PBEsol+DMFT at 600 K with a fixed double counting, paramagnetic gives Fe4Co (space group I4/mmm, no. 139) an energy gap from paramagnetic DMFT of 0.0 eV, a largest instantaneous local magnetic moment along one axis from DMFT of 2.53 Bohr magnetons and a largest long-lived local moment of the paramagnet along a single axis from dynamical mean-field theory of 2.15 Bohr magnetons.
DFT-r2SCAN predicts that Li4Ca(BO3)2 (space group Pnnm) has a formation energy of -2.63 eV atom⁻¹.
r2SCAN+rVV10 predicts that AgHg2AlTe4 (space group I-42m, no. 121) has a D_calc of 6.70 g/cm³, a ΔE vs. competing phases of 2 meV/atom and an energy of cohesion of 2.58 eV atom⁻¹.
DFT-r2SCAN predicts that the (010) facet of Ti2Sn3O10 (space group P21, no. 4) has a surface formation energy of 1.28 J m⁻².
DFT-r2SCAN predicts that Pb3Zn3V2TeO14 (space group P321, no. 150) has a formation energy of -1.83 eV atom⁻¹.
r2SCAN+rVV10 predicts that ordered Ge0.75Si0.25Te (space group Pm-3m, no. 221) has a B_0 of 56 GPa.
DFT-HSE06 gives TeBr (space group C2/m) a calculated bandgap energy of 1.41 eV.
DFT-r2SCAN gives the (104) surface of Na13Pb2 (space group P-1) a work function of 2.83 eV.
the RPA on the spins' coupling (on r2SCAN+U's orbitals) predicts that La2Co2O3Te2 (space group I4/mmm) has an E_AFM − E_FM (RPA) of -28 meV per magnetic atom.
r2SCAN+rVV10 gives the (0001) facet of ordered Na0.75Li0.25S (space group P-6m2, no. 187) a surface formation energy of 0.47 J m⁻².
DFT-r2SCAN predicts that the (210) facet of WCoB (space group Pnma, no. 62) (without spin polarization) has a surface formation energy of 3.41 J m⁻².
r2SCAN+rVV10 gives the (001) surface of C4N4Te (space group P212121) an ionization potential (IP) of 7.26 eV.